1. dissociation of adsorbed CH₃CH₂CH₃ into adsorbed CH₃CH₂CH₂ and H on Ir(111): rev-vdW-DF2 (remark: this method missed its lab check) energy barrier for the surface reaction from the adsorbed initial state 0.60 eV, energy of the activated complex relative to the reactant in the gas phase 0.18 eV